Computed values

r2SCAN run on beta-Ga2O3 (space group C2/m), interstitial Ca, in the lowest form on its migration path (remark: a rival form or path lies close; not checked against measurements) finished: relaxation volume in charge state +2 with the Fermi level at the valence band maximum = 18.5 Å^3, relaxation volume (charge state +2, electron reservoir at the CBM) = 32.9 Å^3
HSE06 run on A-type lanthana, V_La, lowest formation energy configuration for each q (remark: an unsure charge correction; not checked against measurements) finished: relaxation volume in charge state -3 with the Fermi level at the valence band maximum = 11.6 Å^3, relaxation volume (charge state -3, electron reservoir at the CBM) = 9.1 Å^3
HSE06 run on monoclinic ZrO2 (space group P21/c), Mg on Zr's site next to interstitial H, in its lowest form at each charge (remark: not checked against measurements) finished: relaxation volume in charge state -1 with the Fermi level at the valence band maximum = 0.5 Å^3, relaxation volume (charge state -1, electron reservoir at the CBM) = 1.0 Å^3, sensitivity of the defect formation energy to biaxial tensile strain in the (001) plane, charge state -1, electron chemical potential at the VBM = -38 meV/%, formation energy strain slope, uniaxial tension ∥ [100], q = -1, E_F − E_VBM = 0 = -55 meV/%
r2SCAN run on monoclinic hafnia, nearest-neighbor N_O–Si_Hf pair, lowest formation energy configuration for each q (remark: not checked against measurements) finished: relaxation volume in charge state +2 with the Fermi level at the valence band maximum = 1.5 Å^3, relaxation volume (charge state +2, electron reservoir at the CBM) = 3.2 Å^3
HSE06 run on IGZO (space group P2/m, no. 10), Mn_Ga, ordered cation arrangement, most stable geometry at each charge q (remark: not checked against measurements) finished: relaxation volume in charge state -1 with the Fermi level at the valence band maximum = 5.1 Å^3, relaxation volume (charge state -1, electron reservoir at the CBM) = 1.4 Å^3
DD-r2SCAN run on B3 aluminum arsenide, Ge_Al, lowest formation energy configuration for each q (remark: not checked against measurements) finished: relaxation volume in charge state 0 = 5.1 Å^3, slope of the defect formation energy versus biaxial strain in the (001) plane (tensile positive) for charge state 0 = -26 meV/%, ∂E_form/∂ε for [110] uniaxial loading with free lateral relaxation, tensile strain positive, charge 0 = -13 meV/%
DD-r2SCAN run on wurtzite GaN (space group P63mc), Au on Ga's site, in its lowest form at each charge (remark: not checked against measurements) finished: relaxation volume in charge state +1 with the Fermi level at the valence band maximum = 7.9 Å^3, relaxation volume (charge state +1, electron reservoir at the CBM) = 14.0 Å^3, sensitivity of the defect formation energy to biaxial tensile strain in the (001) plane, charge state +1, electron chemical potential at the VBM = -176 meV/%, formation energy strain slope, uniaxial tension ∥ [100], q = +1, E_F − E_VBM = 0 = -59 meV/%
DD-r2SCAN run on zinc-blende GaP (space group F-43m), vacancy of P, in its lowest form at each charge (remark: not checked against measurements) finished: relaxation volume in charge state +1 with the Fermi level at the valence band maximum = -6.3 Å^3, relaxation volume (charge state +1, electron reservoir at the CBM) = -9.1 Å^3, biaxial strain coefficient of the defect formation energy ((001) plane, tensile positive), lowest value over all orientations, charge state +1, Fermi energy at the valence-band edge = 30 meV/%, (dE_f/dε_∥)_max over orientations, (001) biaxial strain, tension positive, q = +1, E_F = E_VBM = 62 meV/%, rate of change of the formation energy with uniaxial-stress tensile strain along [110], q = +1, Fermi energy at the valence band edge, lowest value over orientations = -5 meV/%, max. dE_f/dε over orientations (uniaxial stress ∥ [110], tensile ε > 0, q = +1, E_F = E_VBM) = 65 meV/%
r2SCAN run on zinc blende Si0.5Ge0.5 (space group F-43m, no. 216), Zn_i, chemically ordered alloy, most stable configuration on the diffusion path (remark: a rival form or path lies close; not checked against measurements) finished: relaxation volume in charge state +2 with the Fermi level at the valence band maximum = 13.7 Å^3, relaxation volume (charge state +2, electron reservoir at the CBM) = 8.0 Å^3
RPBE run on rock salt titanium nitride (space group Fm-3m, no. 225), nearest-neighbor W_Ti–V_Ti pair, minimum-energy geometry along the jump path (remark: a rival form or path lies close; not checked against measurements) finished: Ω_rel = -2.5 Å^3
DD-r2SCAN run on β-silicon carbide, B_Si, lowest formation energy configuration for each q (remark: not checked against measurements) finished: relaxation volume in charge state -1 with the Fermi level at the valence band maximum = -6.0 Å^3, relaxation volume (charge state -1, electron reservoir at the CBM) = -5.7 Å^3, sensitivity of the defect formation energy to biaxial tensile strain in the (001) plane, charge state -1, electron chemical potential at the VBM = 118 meV/%, formation energy strain slope, uniaxial tension ∥ [110], q = -1, E_F − E_VBM = 0 = 62 meV/%
RPBE run on α-Ti (space group P63/mmc), In on Ti's site next to a vacancy of Ti, in the lowest form on its migration path (remark: a rival form or path lies close; the same calculation in PBEsol missed its lab check) finished: Ω_rel = -2.0 Å^3